Computed values

Calculations on a Si dangling bond (backed by three O) with added Br near the interface of SiO2 on Si0.75Ge0.25(001) strained to Si (3.6 Å into the amorphous SiO2 from interface 2) with r2SCAN (remark: one site in one model; shallow levels aren't counted; a lower structure may be missing) yield a stable charge state across the Si$_{0.75}$Ge$_{0.25}$ band gap of 0.00 e.